DFT results

monoclinic HfO2 (P21/c), Ta on Hf's site next to interstitial N, charge +1, spin 1/2, about C1 symmetry, nucleus: Ta with 7 O at 2.00 to 2.27 Å and 1 N at 2.10 Å, part of the defect, 2.1 Å from the atom with the most spin / r2SCAN on HSE06 geometries (remark: transition-metal guests' couplings missed their lab check; this charge is never the stable one; the isotropic part lacks core polarization; in a test radical the isotropic part was over 25% off the all-electron value) / A_dip(¹⁸¹Ta) (A∥ = A_iso + 2A_dip) 1.88 MHz
HfZrO4 (Pc), Al on Zr's site next to Ta on Hf's site, polar orthorhombic phase, Hf and Zr in alternate (001) planes, charge +1, spin 1/2, about C1 symmetry, nucleus: Ta with 7 O at 1.93 to 2.22 Å, part of the defect, 3.25 Å from the atom with the most spin / DD-PBE0 on HSE06 geometries (remark: transition-metal guests' couplings missed their lab check; a lower, rearranged state exists; the isotropic part lacks core polarization) / A_dip(¹⁸¹Ta) (A∥ = A_iso + 2A_dip) 0.37 MHz